First-principles data

At the r²SCAN level, the (101̄1) surface plane of iridium copper boride (Ir₂CuB) [P6₃/mmc] shows a work function of 5.2 eV.
At the r2SCANh level, Ag₁₅AuB₁₆O₃₂ [P1] shows a volume of 14 Å³/atom.
At the HSE level, Nd₃AsTe₃ [I4₁32] (remark: 4f levels left out) shows a calculated band gap of 0.5 eV.
According to the study of doping limits (r2SCAN, against HSE06's band edges), silver magnesium gallium selenide (AgMg₂GaSe₄) [Pmn2₁] has a p-type doping limit above the valence-band top of 0.72 eV, a n-type doping limit below the conduction-band bottom of 0.55 eV and a lower doping limit of 0.55 eV.
According to r2SCAN+rVV10, GdBi18Sb5Se36 [Pm] (remark: the magnetic order is undecided) has a largest atomic moment of 6.99 μB.
According to HSE, Ca₂₀PbHgSn₆As₆Se₁₈ [P31m] has a calculated band gap of 1.2 eV.
According to r²SCAN, NiIn₃ intermetallic [Cmcm] has a formation energy of -0.1 eV/atom.
According to r²SCAN, the (0001) surface plane of zirconium oxide (Zr₃O₂) [R3̄c] has a surface energy of 1.8 J/m2.
At the derived from HSE06, and from the study of self-trapping (r2SCAN, with the carrier's self-interaction removed), with any spin-orbit correction level, Mg₅Zn₁₄AlO(OH)₂₀F₁₉ [P1] shows a calculated band gap, with any spin-orbit shift, less the depth of the self-trapped hole's level of 1.85 eV.
According to r2SCAN+rVV10, the (120) surface plane of Li₂MgGeSe₄ [Pmn2₁] has a surface energy of 0.4 J/m2.
According to r²SCAN, BaTi16N20 [R-3m] has a net magnetic moment of 0.0 μB/atom.
According to r²SCAN, LaCo8NiSi4 [I4/mcm] has a volume of 12 Å³/atom.